Simulation summary

crystal, space group, case, method, result
aluminum antimonide, #119, -, r2SCAN+D3(BJ), DOS near EF (about ±0.2 eV) 0.360 states/eV per atom; average Fermi velocity 12.07 10⁵ m/s
WC-type niobium mononitride, -, pressure: 5 GPa, DFT-PBE, ΔV/V -1.531 %